With N12, we obtain for neutral Mo_Se (site 1 of 2) in ordered MoS0.5SeTe0.5 in P-6m2, #187 (36-atom cell) (remark: doubtful: the moment doesn't fit the electron count, so bands are partly filled on this k-mesh) a cell spin magnetic moment of 1.302 μB and a largest on-site spin moment of 0.686 μB.
With r2SCAN+SOC, we obtain for Ti3NbGe8 in C222, #21 an average DOS within approximately ±0.4 eV of the Fermi level of 0.310 states/eV per atom.
Calculations on the (100) face of LaZn2GaAl in Imm2, #44 (10.5 Å film) with mBEEF yield an average DOS within approximately ±0.2 eV of the Fermi level of 0.530 states/eV per atom.
With DFT-PBEsol, we obtain for Hf_Nb in NbMo in Pm-3m, #221 (25% Hf) an average DOS within approximately ±0.4 eV of the Fermi level of 0.956 states/eV per atom.